First-principles data

- Mg4Rh3PtGa [I4mm], (001) surface: r2SCAN meta-GGA adsorption energy E_ads of H at the r2SCAN level -0.34 eV, DFT-r2SCAN CO adsorption energy -0.63 eV, r2SCAN adsorption energy of H relative to that of CO 0.29 eV
- Nd3Ag4Si4(121) slab [Immm]: r2SCAN meta-GGA adsorption energy E_ads of H at the r2SCAN level -0.55 eV